MgGaF5 in C2/c was studied in r2SCAN+rVV10, where its ρ equals 3.87 g/cc, its energy above the convex hull of competing phases equals 71 meV per atom and its atomization energy per atom equals 4.60 eV atom⁻¹.
Within DFT-r2SCAN, LiCu2Sn in P6_3/mmc is found to have a ρ of 6.98 g/cc, an energy above the convex hull of competing phases of 14 meV per atom, an atomization energy per atom of 3.33 eV atom⁻¹ and an electronic density of states at the Fermi level N(E_F) of 0.21 per eV per atom.
Within DFT-r2SCAN, orthorhombic MgSiN2 is found to have a ρ of 3.15 g/cc, an energy above the convex hull of competing phases of -183 meV per atom and an atomization energy per atom of 5.36 eV atom⁻¹. Experiment gives it a density of 3140 kg/m³, or 3.14 g/cm³ (ceramic, 300 K).
Cu2CdGeSe3S in Cm was studied in r2SCAN+rVV10, where its ρ equals 5.51 g/cc, its energy above the convex hull of competing phases equals 8 meV per atom and its atomization energy per atom equals 3.53 eV atom⁻¹.
Within DFT-r2SCAN, Fe3Al2Si3 in P-1 is found to have a ρ of 5.31 g/cc, an energy above the convex hull of competing phases of -14 meV per atom and an atomization energy per atom of 4.69 eV atom⁻¹.
TiVO4 in C222_1 was studied in r2SCAN+U, where its ρ equals 4.01 g/cc and its energy above the convex hull of competing phases equals 30 meV per atom.
Within DFT-r2SCAN, LiHgAsO4 in I-4 is found to have a ρ of 5.59 g/cc, an energy above the convex hull of competing phases of 39 meV per atom and an atomization energy per atom of 3.67 eV atom⁻¹.
EuAl in Pmmn was studied in DFT-r2SCAN, where its ρ equals 5.56 g/cc, its energy above the convex hull of competing phases equals -15 meV per atom, its atomization energy per atom equals 3.28 eV atom⁻¹ and its electronic density of states at the Fermi level N(E_F) equals 0.78 per eV per atom.
Zr2Ti3Ge4 in P2_1/c was studied in DFT-r2SCAN, where its ρ equals 6.67 g/cc, its energy above the convex hull of competing phases equals -81 meV per atom, its atomization energy per atom equals 5.44 eV atom⁻¹ and its electronic density of states at the Fermi level N(E_F) equals 0.61 per eV per atom.
SrH2 in Fm-3m was studied in DFT-r2SCAN, where its ρ equals 2.96 g/cc, its energy above the convex hull of competing phases equals 28 meV per atom and its atomization energy per atom equals 2.79 eV atom⁻¹. Experiment gives SrH2 (Pnma) a cohesive energy of 2.69 eV per atom. Experiment gives SrH2 (orthorhombic, Pnma) a density of 3.26 g/cm³.
Within r2SCAN+rVV10, Cu4Te3S in Pmm2 is found to have a ρ of 6.61 g/cc, an energy above the convex hull of competing phases of 32 meV per atom, an atomization energy per atom of 3.48 eV atom⁻¹ and an electronic density of states at the Fermi level N(E_F) of 0.58 per eV per atom.
LuIr3B2 in P6/mmm was studied in DFT-r2SCAN, where its ρ equals 16.25 g/cc, its atomization energy per atom equals 7.08 eV atom⁻¹ and its electronic density of states at the Fermi level N(E_F) equals 0.277 per eV per atom.